With r2SCAN, we obtain for In2S3 (C2/m) a d_min(In–any atom) of 2.569 Å.